Calculated properties

Ga2Te3 (space group No. 9)
functional: r2SCAN meta-GGA
density: 5.37 g/cm³
energy above competing phases: -2 meV/atom
cohesive energy: 2.89 eV/atom
observed: Ga2Te3 (F-43m): cohesive energy 3.04 eV per atom (heats of formation); Ga2Te3 (sphalerite, F-43m): density 5.75 g/cm³

ferberite (FeWO4) (space group P2/c)
functional: r2SCAN+U
density: 7.46 g/cm³
energy above competing phases: -78 meV/atom
observed: density 7.52 g/cm³ (wolframite, 298 K, X-ray diffraction)

Pd14AgSn (space group No. 123)
functional: r2SCAN meta-GGA
density: 11.64 g/cm³
energy above competing phases: 6 meV/atom
cohesive energy: 4.11 eV/atom
states at Fermi level: 1.24 per eV per atom

KLa2CuSe4 (space group No. 63)
functional: r2SCAN+rVV10
density: 5.08 g/cm³
energy above competing phases: 6 meV/atom
cohesive energy: 4.85 eV/atom

TiGeO4 (space group No. 65)
functional: r2SCAN meta-GGA
density: 5.17 g/cm³
energy above competing phases: 15 meV/atom
cohesive energy: 5.88 eV/atom

Tb3Se4 (space group No. 220)
functional: r2SCAN+rVV10
density: 8.09 g/cm³
energy above competing phases: 84 meV/atom
states at Fermi level: 0.65 per eV per atom

CeRu2CP (space group No. 63)
functional: r2SCAN+rVV10
density: 8.54 g/cm³
energy above competing phases: -19 meV/atom
cohesive energy: 6.53 eV/atom
states at Fermi level: 0.43 per eV per atom

Cu8Ti15SbO40 (space group No. 1)
functional: r2SCAN meta-GGA
density: 4.84 g/cm³
energy above competing phases: 67 meV/atom
cohesive energy: 5.94 eV/atom
states at Fermi level: 0.16 per eV per atom

Ni5GeP (space group No. 123)
functional: r2SCAN meta-GGA
density: 8.36 g/cm³
energy above competing phases: -14 meV/atom
cohesive energy: 4.76 eV/atom
states at Fermi level: 0.59 per eV per atom

Rh6Ga19 (space group C2/m)
functional: revTPSS
density: 8.18 g/cm³
states at Fermi level: 0.21 per eV per atom

Y2SbSe (space group No. 59)
functional: r2SCAN+rVV10
density: 5.91 g/cm³
energy above competing phases: 9 meV/atom
cohesive energy: 5.27 eV/atom
states at Fermi level: 0.33 per eV per atom

KZnP (space group No. 194)
functional: r2SCAN meta-GGA
density: 3.10 g/cm³
energy above competing phases: -105 meV/atom
cohesive energy: 2.50 eV/atom

As2Se2S (space group C2/m)
functional: r2SCAN+rVV10
density: 4.76 g/cm³
energy above competing phases: 36 meV/atom
cohesive energy: 3.04 eV/atom

Li2W2O7 (space group No. 2)
functional: r2SCAN+rVV10
density: 6.14 g/cm³
energy above competing phases: 0 meV/atom
cohesive energy: 6.04 eV/atom

Lu2CdSe4 (space group Fd-3m)
functional: r2SCAN+rVV10
density: 6.80 g/cm³
energy above competing phases: -5 meV/atom
cohesive energy: 4.75 eV/atom
observed: density 6.76 g/cm³ (spinel, X-ray density)

Ba2La2O5 (space group Pnma)
functional: r2SCAN meta-GGA
density: 5.63 g/cm³
energy above competing phases: 70 meV/atom
cohesive energy: 6.12 eV/atom

BiInSe2 (space group No. 12)
functional: r2SCAN+rVV10
density: 6.63 g/cm³
energy above competing phases: 42 meV/atom
cohesive energy: 3.13 eV/atom
states at Fermi level: 0.02 per eV per atom

Ruddlesden-Popper Sr3Mn2O7
functional: r2SCAN meta-GGA
density: 5.59 g/cm³
energy above competing phases: 13 meV/atom
cohesive energy: 5.35 eV/atom

Ag(C5H5N)(SCN) (space group No. 19)
functional: r2SCAN+D4
density: 2.18 g/cm³
energy above competing phases: 247 meV/atom

MgNi7Ge12O32 (space group No. 8)
functional: r2SCAN+U
density: 5.67 g/cm³
energy above competing phases: 74 meV/atom

ordered RuSe0.5S1.5 (space group No. 4)
functional: r2SCAN+rVV10
density: 6.74 g/cm³
energy above competing phases: 25 meV/atom
cohesive energy: 4.87 eV/atom

Rb16MnFe15F48 (space group No. 69)
functional: HSE06 hybrid DFT
density: 4.42 g/cm³
energy above competing phases: 0 meV/atom

ZnInGaO4 (space group No. 11)
functional: r2SCAN+rVV10
density: 6.42 g/cm³
energy above competing phases: 20 meV/atom
cohesive energy: 4.61 eV/atom
observed: ZnInGaO4 (amorphous): density 5.9 g/cm³ (film, X-ray reflectivity)

Ca2AgSbO6 (space group P21/m)
functional: r2SCAN meta-GGA
density: 5.27 g/cm³
energy above competing phases: 51 meV/atom
cohesive energy: 4.62 eV/atom